DFT results

Within DFT (LDA), a Pt-on-Nb substitution (Pt$_{\mathrm{Nb}}$) in CrB-type NbB (substitution level 1/14) is found to have a density of states within about 0.4 eV of the Fermi level of 0.319 states/eV per atom. Within DFT (r2SCAN), a neutral Ti vacancy (V$_{\mathrm{Ti}}$) in E-phase TiNiSi (24-atom simulation cell) is found to have a density of states within about 0.4 eV of the Fermi level of 0.632 states/eV per atom. Within OFR2, cubic CrRh$_3$ (Pm-3m, #221) is found to have a density of states within about 0.4 eV of the Fermi level of 1.069 states/eV per atom, a spin polarisation near the Fermi level of 25.51 % and a largest spin moment on one atom of 2.290 μB. Within DFT (r2SCAN), monoclinic Sr$_2$IrCdIn (Cm, #8) is found to have a density of states within about 0.4 eV of the Fermi level of 0.594 states/eV per atom and an energy of mixing from Sr2IrCd2 and Sr2IrIn2 in the C2/m structure of 6.387 meV/atom. Within DFT-PBEsol, monoclinic Nb$_2$IrSi$_2$ (C2/m, #12) is found to have a density of states within about 0.4 eV of the Fermi level of 0.476 states/eV per atom. orthorhombic Nb$_3$Ir$_5$ (Amm2, #38) was studied in MS1, where its density of states within about 0.4 eV of the Fermi level equals 0.622 states/eV per atom. triclinic Fe$_8$NiGa$_3$ (P1, #1) (near configuration) was studied in DFT (r2SCAN), where its density of states within about 0.4 eV of the Fermi level equals 0.579 states/eV per atom, its spin polarisation near the Fermi level equals -42.41 %, its net spin moment of the cell equals 42.11 μB and its largest spin moment on one atom equals 2.832 μB. tetragonal ordered Hf$_{4.5}$Ti$_{0.5}$In (P4/mmm, #123) was studied in r2SCAN+D3(BJ), where its density of states within about 0.4 eV of the Fermi level equals 0.972 states/eV per atom. A neutral Ni vacancy (13-fold site) in Ni5As2 (C2/c) (28-atom cell) was studied in DFT (r2SCAN), where its density of states within about 0.4 eV of the Fermi level equals 0.643 states/eV per atom. Neutral antisite Hf on the Pt sublattice (Hf$_{\mathrm{Pt}}$) (site 2 of 4) in tetragonal HfPt$_9$Sn$_2$ (P4/mmm, #123) (24-atom simulation cell) was studied in hybrid DFT (HSE06), where its density of states within about 0.4 eV of the Fermi level equals 0.260 states/eV per atom. A Sn-on-W substitution (Sn$_{\mathrm{W}}$) in hexagonal WAl$_5$ (P6$_3$22, #182) (substitution level 1/8) was studied in DFT (r2SCAN), where its density of states within about 0.4 eV of the Fermi level equals 0.295 states/eV per atom. Within DFT (r2SCAN), a neutral Ni-on-Mg antisite in MgScNiCu (F-43m) (32-atom cell) is found to have a density of states within about 0.4 eV of the Fermi level of 0.643 states/eV per atom.